| Formula | Case | Theory | Remark | Calculated energy gap Eg of the thin slab with its surface states prior to the reaction [eV] |
|---|---|---|---|---|
| SiO₂ (amorphous, OH surface density 4.1/nm²) | etch step (*O)2SiCl2 + Cl2(g) → (*O)SiCl3 + *OCl (Cl2 breaking the Si-O back bond; once the site has reacted with 1 HCl), at the Si that starts bonded to O at 1.60, O at 1.61, Cl at 2.03 and Cl at 2.04 Å, whose 1.61 Å bond breaks, 1.45 nm² cell | r2SCAN+rVV10 | one patch of a glass that a learned potential made; one site of one small amorphous model; the surface is metastable, as it has a lower form | 6.35 |